Crystal, Space group, Case, Theory, Remark, Result
beta-Si3N4, -, "carbon-phosphorus pair (C_Si–P_Si), charge +1, Cs symmetry, atom: the defect's C, with 3 N as neighbours", DFT (r2SCAN), -, "single-atom (Einstein) wavenumber (stiffest axis, with all other atoms held) 1087 cm-1; single-atom (Einstein) wavenumber (middle axis, with all other atoms held) 1022 cm-1; single-atom (Einstein) wavenumber (softest axis, with all other atoms held) 611 cm-1"
low quartz (SiO2), -, "nitrogen-phosphorus pair (N_O–P_Si), charge +1, C1 symmetry, atom: the defect's N, with 1 P and 1 Si as neighbours", RPBE at r2SCAN's lattice, -, "single-atom (Einstein) wavenumber (stiffest axis, with all other atoms held) 967 cm-1"
bixbyite In2O3, -, "zirconium-oxygen pair (Zr_In–O_i), charge +1, C1 symmetry, atom: the defect's O, with 1 O, 1 Zr and 1 In as neighbours", DFT (r2SCAN), -, "single-atom (Einstein) wavenumber (stiffest axis, with all other atoms held) 712 cm-1; single-atom (Einstein) wavenumber (middle axis, with all other atoms held) 525 cm-1; single-atom (Einstein) wavenumber (softest axis, with all other atoms held) 244 cm-1"
diamond cubic Si, Fd-3m, "Pt on Si's site next to interstitial H, charge +1, Cs symmetry, atom: the defect's H, with 1 Pt and 1 Si as neighbours", DFT (r2SCAN), the structure may be metastable in r2SCAN; may depend on the cell's size and k-points, "single-atom (Einstein) wavenumber (stiffest axis, with all other atoms held) 1765 cm-1; single-atom (Einstein) wavenumber (middle axis, with all other atoms held) 889 cm-1; single-atom (Einstein) wavenumber (softest axis, with all other atoms held) 422 cm-1"
4H-SiC, -, "germanium-oxygen pair (Ge_Si–O_C), 4H polytype, charge +2, C3v symmetry, atom: the defect's O, with 3 Si and 1 Ge as neighbours", DFT (r2SCAN), -, "single-atom (Einstein) wavenumber (stiffest axis, with all other atoms held) 411 cm-1; single-atom (Einstein) wavenumber (middle axis, with all other atoms held) 407 cm-1; single-atom (Einstein) wavenumber (softest axis, with all other atoms held) 397 cm-1"
HfO2 (hafnium oxide), "Pca21, #29", "silicon-zirconium pair (Si_Hf–Zr_Hf), charge -2, C1 symmetry, atom: the defect's Si, with 3 O as neighbours", PBEsol at r2SCAN's lattice, -, "single-atom (Einstein) wavenumber (stiffest axis, with all other atoms held) 390 cm-1"
θ-Al2O3, "C2/m, #12", "hafnium-silicon pair (Hf_Al–Si_Al), charge -1, Cs symmetry, atom: the defect's Si, with 4 O as neighbours", RPBE at r2SCAN's lattice, -, "single-atom (Einstein) wavenumber (stiffest axis, with all other atoms held) 513 cm-1"
wurtzite AlN, P63mc, "C on N's site next to interstitial H, charge 0, Cs symmetry, atom: the defect's H, with 1 C as neighbours", DFT (r2SCAN), -, "single-atom (Einstein) wavenumber (stiffest axis, with all other atoms held) 2951 cm-1; single-atom (Einstein) wavenumber (middle axis, with all other atoms held) 816 cm-1; single-atom (Einstein) wavenumber (softest axis, with all other atoms held) 775 cm-1"
HfZrO4 (hafnium zirconium oxide), "Pc, #7", "vacancy-hydrogen pair (v_Zr–H_i), polar orthorhombic phase, Hf and Zr in alternate (001) planes, charge -1, C1 symmetry, atom: the defect's H, with 1 O as neighbours", DFT (r2SCAN), -, "single-atom (Einstein) wavenumber (stiffest axis, with all other atoms held) 3427 cm-1; single-atom (Einstein) wavenumber (middle axis, with all other atoms held) 995 cm-1; single-atom (Einstein) wavenumber (softest axis, with all other atoms held) 546 cm-1"